Computed values

Crystal, Space group, Theory, Direct absorption onset at α = 1 μm⁻¹ [eV], Theoretical E_onset − Eg [eV], Direct absorption onset at α = 10 μm⁻¹ [eV], Direct contribution to the absorption coefficient at 589 nm [per μm], Maximum theoretical PV efficiency for a 0.5-micrometer-thick absorber (direct absorption only) [%]
tetragonal lanthanum orthoniobate (LaNbO4), "I41/amd, No. 141", r2SCAN shifted to the HSE06 gap, 6.04, 0.30, 6.39, 0.00, 0.0